Simulation summary

amorphous Sb40Ge6Te54 by r2SCAN+rVV10 (remark: a learned potential made the glass) => ion-clamped dielectric constant 20.9, relative permittivity ε_r (static) 44.1
amorphous Hf0.82Lu0.18Ox by r2SCAN+rVV10 (remark: a learned potential made the glass; this method failed its lab check; its conductivities tend to be low) => 600 K thermal conductivity by the Allen-Feldman (AF) method 0.995 W/(m K)
amorphous Si71Ge15Al14 oxide by r2SCAN+rVV10 (remark: a learned potential made the glass; this method failed its lab check; its conductivities tend to be low) => κ at 300 K in the Allen-Feldman model 0.813 W/(m K), heat diffusivity at 300 K 0.474 mm²/s
amorphous tin indium oxide (In/(Sn+In) = 0.47) by r2SCAN+rVV10 (remark: a learned potential made the glass) => harmonic heat capacity at 500 K 0.428 J/g·K, harmonic heat capacity at 600 K 0.441 J/g·K
amorphous In0.31Si0.27Zn0.23Sn0.19Ox by r2SCAN+rVV10 (remark: a learned potential made the glass) => density 5.245 g/cc, elastic modulus 92.120 GPa, average coordination number of the cations 4.867, mean bond distance 1.982 Å, formation energy relative to the pure elements -2.085 eV atom⁻¹
amorphous tantalum-oxygen (28.6 at.% Ta and 71.4 at.% O), point defect Be_{Ta}, site-to-site average by DFT (r2SCAN) (remark: the same calculation in HSE06 failed its lab check; a learned potential made the glass) => trap level E_t − E_v (−/2−) 1.75 eV, trap level E_t − E_v (2−/3−) 0.78 eV, trap level E_t − E_v (−/3−) 1.26 eV
amorphous Hf60Ba21La19 oxide by r2SCAN+rVV10 (remark: a learned potential made the glass) => density 7.563 g/cc, elastic modulus 86.018 GPa, average coordination number of the cations 6.332, mean bond distance 2.332 Å, formation energy relative to the pure elements -3.649 eV atom⁻¹
amorphous silicon yttrium oxynitride (Si0.72Y0.28O1.594N0.177) by DFT (r2SCAN) (remark: a learned potential made the glass) => DC dielectric constant 8.353